When the protolytic equilibrium [WO(C6H6O7)(OH)2] ⇌ [WO2(C6H6O7)(OH)]⁻ + H⁺ in aqueous medium (ligand, in any protonation state: citrate) is calculated with r2SCAN-D4/SMD//B3LYP-D4 with no outer waters and a literature proton hydration energy (remark: the same calculation in ωB97M-V/SMD missed its lab check; the method's mean absolute error on like measurements is 4.0 log units), the pKa at 25 °C is 0.5.
When aqueous dissociation ([Zr(OH)2(H2O)6]^2+ = [Zr(OH)3(H2O)3]^+ + 2 H2O + H^+) is calculated with ωB97M-V/C-PCM//B3LYP-D4 with no outer waters and a literature proton hydration energy (remark: the same calculation in ωB97M-V/SMD missed its lab check), the pKa at 25 °C is -7.9.
We ran LC-ωPBE-D3(BJ)/SMD//B3LYP-D4 with no outer waters and a literature proton hydration energy on the dissociation of C3H5O3⁻ into H⁺ and C3H4O3²⁻ in water (ligand, in any protonation state: L-lactate) (remark: the same calculation in ωB97M-V/SMD missed its lab check; the method's mean absolute error on like measurements is 3.8 log units) and found that its pKa at 25 °C is 29.1.
We ran r2SCAN-D4/SMD//B3LYP-D4 with 12 explicit outer waters on the acid dissociation [VCl(H2O)5]²⁺ ⇌ [VCl(OH)(H2O)4]⁺ + H⁺ in water (remark: the same calculation in ωB97M-V/SMD missed its lab check; the method's mean absolute error on like measurements is 2.6 log units) and found that its pKa at 25 °C is -1.5.
When H⁺ release from [Ga(H2O)6]³⁺ to form [Ga(OH)(H2O)5]²⁺ in aqueous solution is calculated with LC-ωPBE-D3(BJ)/SMD//B3LYP-D4 with no outer waters and a literature proton hydration energy (remark: the same calculation in ωB97M-V/SMD missed its lab check; the method's mean absolute error on like measurements is 4.1 log units), the pKa at 25 °C is -1.8.
We ran DLPNO-CCSD(T)/CBS//B3LYP-D4 plus ωB97M-V/SMD solvation with no outer waters and a literature proton hydration energy on the dissociation of [Ga(OH)2(H2O)4]⁺ into [Ga(OH)3(H2O)2], H2O and H⁺ in water (remark: the same calculation in ωB97M-V/SMD missed its lab check; the method's mean absolute error on like measurements is 4.4 log units) and found that its pKa at 25 °C is -0.8.
We ran ωB97M-V/SMD//B3LYP-D4 with no outer waters and a literature proton hydration energy on the aqueous equilibrium [Cu(C3H4N2)(H2O)3]⁺ ⇌ [Cu(C3H4N2)(OH)] + 2 H2O + H⁺ (ligand, in any protonation state: pyrazole) (remark: this method missed its lab check; the method's mean absolute error on like measurements is 4.1 log units) and found that its pKa at 25 °C is 4.6 and its standard Gibbs energy of reaction at 25 °C is 26.3 kJ/mol.
When the protolytic equilibrium [PtCl3(OH)(H2O)2] ⇌ [PtCl3(OH)2(H2O)]⁻ + H⁺ in aqueous medium is calculated with ωB97M-V/C-PCM//B3LYP-D4 with no outer waters and a literature proton hydration energy (remark: the same calculation in ωB97M-V/SMD missed its lab check; a species may have a lower form), the pKa at 25 °C is -2.3.
When the protolytic equilibrium [CrCl3(H2O)3] ⇌ [CrCl3(OH)(H2O)2]⁻ + H⁺ in aqueous medium is calculated with r2SCAN-D4/SMD//B3LYP-D4 with 12 explicit outer waters (remark: the same calculation in ωB97M-V/SMD missed its lab check; the method's mean absolute error on like measurements is 2.6 log units), the pKa at 25 °C is 6.4.
When [GeF3(OH)2]⁻ + H2O = [GeF3(OH)3]²⁻ + H⁺ (aqueous) is calculated with ωB97M-V/SMD//B3LYP-D4 with 12 explicit outer waters plus a DLPNO-CCSD(T) correction found without them (remark: the same calculation in ωB97M-V/SMD missed its lab check; the method's mean absolute error on like measurements is 1.9 log units), the pKa at 25 °C is 9.2.
We ran ωB97M-V/SMD//B3LYP-D4 with 12 explicit outer waters plus a DLPNO-CCSD(T) correction found without them on the reaction C5H6N⁺(aq) ⇌ C5H5N(aq) + H⁺(aq) (ligand, in any protonation state: pyridine) (remark: the method's mean absolute error on like measurements is 1.0 log units) and found that its pKa at 25 °C is 4.8.
When the reaction [CoF(H2O)5]⁺(aq) ⇌ [CoF(OH)(H2O)4](aq) + H⁺(aq) is calculated with r2SCAN-D4/SMD//B3LYP-D4 with 12 explicit outer waters (remark: the same calculation in ωB97M-V/SMD missed its lab check; the method's mean absolute error on like measurements is 2.6 log units), the pKa at 25 °C is 7.2.